K4I3F (space group Pm-3m) | PBE (remark: doubtful: the cell and its end members may not have kept one structure) | mixing energy relative to KI and KF in the Fm-3m structure 143.7 meV atom⁻¹
K4IF3 (space group Pm-3m) | PBE (remark: doubtful: the cell and its end members may not have kept one structure) | mixing energy relative to KI and KF in the Fm-3m structure 264.1 meV atom⁻¹